Calculated properties

1. α-cristobalite SiO2(101) slab with single (Q3) silanols at a coverage of 4.9 nm⁻², Cl atom (in C3H9ClSbSeSi; bonded to Sb) of the adsorbed product of the step O-SbCl2* + Se(SiMe3)2 → O-SbCl(Se(SiMe3))* + SiMe3Cl (earlier: SbCl3 binds at O-H and loses Cl as HCl), coverage 0.61 × 10¹⁴ cm⁻²: r2SCAN on r2SCAN+rVV10 geometries (remark: the product may have lower forms) net Bader charge of the chlorine atom in the ground state -0.61 e
2. adsorbate-free Si(001)-(2x1), band of the Si-H stretch of SiH bonded to B, two Si and Sn (one mode per cell) at the reacting site after the step BH3(g) → BH2* + H* (at the two atoms of one dimer (bare Si and bare Sn)), lateral cell size 2.4 nm²: rev-vdW-DF2 (remark: the product may have lower forms) ω_harm 1990 cm-1
3. m-HfO2, Ba at the Hf position next to S at the O position, charge +1, spin 1/2, on the O site with 3 Hf at a mean 2.08 Å, about C1 symmetry, nucleus: O with 3 Hf at 2.04 to 2.13 Å, 2.46 Å from the atom with the most spin: PBEsol on HSE06 geometries (remark: this charge is never the stable one) isotropic hyperfine interaction with the oxygen-17 nucleus -22.1 MHz, A_dip(¹⁷O) (A∥ = A_iso + 2A_dip) -15.7 MHz, quadrupolar coupling constant χ of oxygen-17 1.18 MHz, atomic spin population (Voronoi partitioning) 0.102 electrons
4. In-Ga-O in the amorphous phase (In:Ga at. ratio 1:1), O atom (neighbours Ga at 1.86 Å (which has 4 O), In at 2.12 Å (5 O), In at 2.14 Å (5 O); 2.19 Å from the defect) at an O vacancy (charge +2; the missing O was bonded to 1 In and 2 Ga; nearest metals Ga at 1.8 Å, Ga at 2.3 Å, In at 2.5 Å, In at 3.1 Å and In at 3.4 Å), convolved with a 1 eV broadening function, energies calibrated on the observed peak of ZnO: r2SCAN with a full core hole (remark: such values missed their lab check; a learned potential made the glass) O K-edge XANES onset energy at σ = 0.25 Mb 531.92 eV, centroid energy of the O K-edge absorption spectrum between 528 and 548 eV 538.39 eV, O K-edge XAS peak position (1st of 2 peaks) 533.4 eV, E_peak (O K-edge XAS, 2nd of 2 peaks) 545.2 eV
5. In-Ga-O in the amorphous phase (In:Ga at. ratio 1:2), O atom (bonded to 3 Ga; 3.78 Å from the defect) at interstitial H (charge -1; as a hydroxyl; nearest metals Ga at 2.4 Å, In at 2.8 Å, Ga at 2.9 Å, Ga at 3.1 Å and Ga at 3.4 Å): r²SCAN (remark: not checked against measurements; a learned potential made the glass; metals trap two of the electrons, and in HSE06 such forms are almost never as stable as charge +1; without the cell's charged background, about 0.2 eV higher per unit of positive charge; with the core hole its sign may differ) initial-state contribution to the O 1s binding energy shift from the average over O atoms in the defect-free film 0.84 eV, O 1s binding energy shift in the initial-state approximation, relative to the same atom without the defect 0.06 eV
6. Cl-terminated Si0.5Ge0.5(100)-(2×1) (one Cl per dimer atom), C atom (in C4H10AlO; bonded to H, O and 2 C) of reacted AlMe2(OiPr) (split into C4H10AlClO (with Cl from the slab, with no bond to the surface) and CH3 (on Ge)), coverage 0.82 × 10¹⁴ cm⁻²: r2SCAN on r2SCAN+rVV10 geometries (remark: one random arrangement of the alloy; other products may be lower) net Bader charge of the carbon atom in the ground state 0.55 e, Bader charge on core-ionised C, counting the hole's positive charge -0.55 e, ΔN_Bader of the adsorbate (core-hole state minus ground state, overestimates charge transfer) 0.13
7. the reaction Ni(cyclo[CCHCHCHCH])(CH2CHCH2)* → Ni(CH2CHCH2)* + cyclo[CCHCHCHCH]* on Al-terminated NiAl(100): RPBE//rev-vdW-DF2 (remark: an adsorbate's ring lies on the surface, and has nearly left its metal; the saddle has no imaginary mode on a rigid slab; close to its periodic image, so may depend on the cell's size) Ea from the adsorbed reactant 0.51 eV
8. In-Ga-O in the amorphous phase (In:Ga at. ratio 3:1), O atom (bonded to 4 In; 3.29 Å from the defect) at an O vacancy (charge 0; the missing O was bonded to 4 In; nearest metals In at 1.5 Å, In at 2.2 Å, In at 2.2 Å, In at 2.5 Å and In at 3.7 Å): r²SCAN (remark: such values missed their lab check; a learned potential made the glass) ¹⁷O quadrupolar coupling constant C_Q -2.15 MHz, electric field gradient asymmetry parameter 0.76
9. In-Ga-O in the amorphous phase (In:Ga at. ratio 1:5), O atom (bonded to 2 In and 1 Ga; 3.44 Å from the defect) at an O vacancy holding two H (charge +2; as one H on metal and a hydroxyl; the missing O was bonded to 3 Ga; nearest metals Ga at 1.8 Å, Ga at 2.1 Å, Ga at 2.1 Å, Ga at 3.1 Å and Ga at 3.6 Å): LAK on r2SCAN geometries (remark: such values missed their lab check; a learned potential made the glass) ¹⁷O quadrupolar coupling constant C_Q 5.39 MHz
10. reaction HCl* → Cl* + H* on Al/Ir-terminated IrAl(110) precovered with 7.8 Cl per nm², simulation cell of 1.02 nm² in the surface plane: r2SCAN+rVV10//rev-vdW-DF2 (remark: not checked against measurements; the layer rearranges into a higher form than its reference, and a lower one may exist) reaction energy relative to isolated adsorbed species, without coadsorbate interactions -0.25 eV
11. the gas-phase protolysis Rh(EtCp)(chd) + HCl → Rh(chd)Cl + EtCpH, EtCpH: 1-ethylcyclopentadiene, chd: 1,3-cyclohexadiene: ωB97X-D3(BJ) reacting Rh-C bond length in reactant 1 2.21 Å, MBO of the reacting Rh–C bond in reactant 1 1.84, net charge on the Rh atom in reactant 1 by Hirshfeld partitioning 0.33 e, H–Cl bond length (reacting bond, second reactant) 1.28 Å, Mayer bond order (MBO) of the reactive H–Cl bond in the second reactant 0.99
12. CH3OH_ads → CH3O_ads + H_ads on aluminum-terminated Ni2Al3(10-11): rev-vdW-DF2 (remark: this method missed its lab check) Ea from the adsorbed reactant 0.27 eV, transition-state energy referenced to the vapor-phase reactant -0.67 eV